Computed values

r2SCAN predicts that an O atom (bonded to 3 In and 1 Ga; 3.59 Å from the defect) at an O vacancy (charge +2; the missing O was bonded to 1 In, 1 Ga and 2 Zn; nearest metals Zn at 2.0 Å, Ga at 2.1 Å, In at 2.3 Å, Zn at 2.8 Å and Zn at 3.0 Å) in amorphous In-Ga-Zn oxide (In:Ga:Zn = 5:1:6) (remark: not checked against measurements; a learned potential made the glass; without the cell's charged background, about 0.2 eV higher per unit of positive charge; with the core hole its sign may differ) has an initial-state O 1s binding-energy shift (relative to its element's mean in the defect-free film) of 0.30 eV and an initial-state O 1s binding-energy shift (relative to the same atom without the defect) of 0.21 eV.
r2SCAN gives an O atom (bonded to 4 Ga; 3.25 Å from the defect) at an O vacancy (charge 0; the missing O was bonded to 3 Ga; nearest metals Ga at 1.7 Å, Ga at 1.9 Å, Ga at 3.1 Å, Ga at 3.2 Å and Ga at 3.7 Å) in Ga2O3 (amorphous) (remark: not checked against measurements; a learned potential made the glass; includes a lasting rearrangement of the glass; with the core hole its sign may differ) an initial-state O 1s binding-energy shift (relative to its element's mean in the defect-free film) of 0.07 eV and an initial-state O 1s binding-energy shift (relative to the same atom without the defect) of -0.22 eV.
r2SCAN predicts that an O atom (bonded to 1 In and 3 Zn; 3.93 Å from the defect) at an O vacancy (charge 0; the missing O was bonded to 2 In and 3 Zn; nearest metals Zn at 2.0 Å, In at 2.0 Å, Zn at 2.1 Å, In at 2.2 Å and Zn at 2.5 Å) in amorphous In-Zn-O with In:Zn = 1:2 (remark: not checked against measurements; a learned potential made the glass; it may ionize in a larger cell; with the core hole its sign may differ) has an initial-state O 1s binding-energy shift (relative to its element's mean in the defect-free film) of 0.19 eV and an initial-state O 1s binding-energy shift (relative to the same atom without the defect) of -0.01 eV.
r2SCAN gives an O atom (bonded to 1 In and 3 Zn; 3.35 Å from the defect) at interstitial H (charge +1; as a hydroxyl; nearest metals Zn at 2.5 Å, In at 2.6 Å, Zn at 2.6 Å, In at 2.8 Å and In at 3.0 Å) in amorphous InGaZnO4 of low density (4.75 g/cm³) (remark: not checked against measurements; a learned potential made the glass; without the cell's charged background, about 0.2 eV higher per unit of positive charge; with the core hole its sign may differ) an initial-state O 1s binding-energy shift (relative to its element's mean in the defect-free film) of 0.95 eV and an initial-state O 1s binding-energy shift (relative to the same atom without the defect) of 0.19 eV.